First-principles data

the Ir(001)/CaF2(110) interface was studied in r2SCAN+rVV10 with HSE06 band edges, where its n-type barrier height equals 4.63 eV.

Within r2SCAN+rVV10 with HSE06 band edges, Rh(001) on La2SiO5(100) (X1 oxyorthosilicate structure) is found to have an n-type barrier height of 2.96 eV.

Within DFT-HSE06, S_Si substitutional impurity at the MoSi2(110)∥Si(001) interface (1.12×10¹⁴ per cm²) (remark: a lone dopant may differ; an idealized interface; the same calculation in r2SCAN failed its lab check) is found to have an electron injection barrier at the contact of 0.40 eV and a p-type SBH of 0.75 eV.

an IrTe2/Si(111) stack was studied in r2SCAN with HSE06 band edges (remark: this method failed its lab check), where its n-type barrier height equals 0.37 eV and its p-type barrier height equals 0.75 eV.

Within r2SCAN with HSE06 band edges, LaPd5 on AlGaN2(000-1) (remark: this method failed its lab check) is found to have an n-type barrier height of 2.90 eV and a p-type barrier height of 1.28 eV.

Fm-3m TaN(100) on P63cm GdInO3(10-10) was studied in r2SCAN+rVV10 with HSE06 band edges (remark: this method failed a lab check: a barrier's change between two metals on one substrate; 4f levels left out), where its n-type barrier height equals 0.73 eV and its p-type barrier height equals 2.81 eV.

Within r2SCAN with HSE06 band edges, Cr on ZnTe(001) (remark: this method failed a lab check: a barrier's change between two contacts on one III–V crystal; this method failed a lab check: a barrier's change between two nitrides or other such compounds on Si or Ge) is found to have an n-type barrier height of 1.47 eV and a p-type barrier height of 0.49 eV.

Within r2SCAN with HSE06 band edges, a ZrB12/α-Ga2O3(11-20) stack (remark: this method failed its lab check) is found to have an n-type barrier height of -0.53 eV and a p-type barrier height of 5.16 eV.

a Ru/diamond(110) stack was studied in r2SCAN with HSE06 band edges (remark: this method failed its lab check), where its n-type barrier height equals 4.24 eV and its p-type barrier height equals 1.06 eV.

Within r2SCAN+rVV10 with HSE06 band edges, NiAl(110) on MgGa2O4(001) (spinel structure) is found to have an n-type barrier height of 1.39 eV.

Within r2SCAN+rVV10 with HSE06 band edges, the ZrN(100)/Ga3PO7(11-20) interface (remark: this method failed a lab check: a barrier's change between two metals on one substrate) is found to have an n-type barrier height of 0.76 eV and a p-type barrier height of 4.71 eV.

Within r2SCAN+rVV10 with HSE06 band edges, the Ti2AlC(0001)/YNbO4(010) interface (remark: this method failed a lab check: a barrier's change between two metals on one substrate) is found to have an n-type barrier height of 0.86 eV and a p-type barrier height of 4.33 eV.